First-principles data

We ran MACE-MPA-0 (machine-learned potential) on VNiGe (space group P4/nmm, tetragonal) and found that its stiffness matrix element C44 is 17.14 GPa, its ν_VRH is 0.390, its speed of sound (longitudinal, polycrystalline) is 5.226 km/s, its S-wave velocity of the polycrystalline material is 2.221 km/s and its Debye temperature derived from elastic moduli is 318.8 K. When Tl₂CuCl₂Br₂ (space group I4/mmm, tetragonal) is calculated with MACE-MPA-0 (machine-learned potential), the stiffness matrix element C44 is 2.79 GPa and the ν_VRH is 0.385.